Computed values

1. amorphous In-Ga-O with In:Ga = 3:1, In atom (with a share of the trapped electrons; neighbours O at 2.15, 2.18, 2.21 and 2.29 Å; nearest metal In at 3.12 Å; 3.82 Å from the defect) at interstitial H (charge -1; as a hydroxyl; nearest metals In at 2.6 Å, In at 2.6 Å, In at 3.2 Å, Ga at 3.2 Å and In at 3.3 Å): r²SCAN (remark: such values missed their lab check, which had only other elements; a learned potential made the glass; it may ionize in a larger cell; metals trap two of the electrons, and in HSE06 such forms are almost never as stable as charge +1) ¹¹⁵In C_Q 153 MHz, ηQ 0.71
2. a-In–Ga–Zn–O with cation ratio In:Ga:Zn = 1:1:2, In atom (bonded to 6 O; 3.42 Å from the defect) at an O vacancy holding two H (charge 0; as two H on metals; the missing O was bonded to 3 In and 1 Zn; nearest metals In at 2.1 Å, Zn at 2.3 Å, In at 2.5 Å, In at 2.6 Å and Zn at 3.4 Å): HSE06 on r²SCAN geometries (remark: such values missed their lab check, which had only other elements; a learned potential made the glass; includes a lasting rearrangement of the glass) ¹¹⁵In C_Q 181 MHz